DFT results

In the lab, As2Se3 (P21/c) shows a band gap of 1.8 eV. In the lab, As2Se3 (phase not stated) shows a smallest direct gap of 2.2 eV (single crystal, optical absorption and photoconduction). α-arsenic(III) selenide was studied in HSE06, where its calculated least direct gap equals 2.32 eV and its calculated band gap with spin-orbit coupling equals 2.06 eV.
A (01-12) slab of trigonal C1 Zr3 (No. 164) was studied in r2SCAN+rVV10, where its work function equals 3.66 eV.
Cu3Sb (Cmcm) was studied in r²SCAN, where its bulk modulus equals 104 GPa.
monoclinic As1 O5 P1 (No. 15) was studied in HSE06, where its calculated band gap equals 4.87 eV.